{"formula": "Cu", "sg": "Fm-3m", "case": "(111) cleavage through a layer of substitutional Zr on Cu sites, Zr coverage 4.52 atoms nm⁻² or 1 per 4 primitive 1×1 cells, no net cell charge, cleavage through a 2.06 Å interlayer gap", "xc": "r²SCAN+rVV10 on r²SCAN geometries", "remark": "the same calculation in r2SCAN missed its lab check", "change in the relaxed work of separation per Zr atom (its segregation energy from the crystal to the new surface, negative if it embrittles) [eV]": -0.95, "relative change in the relaxed work of separation (from the pure crystal's) [%]": -18.5}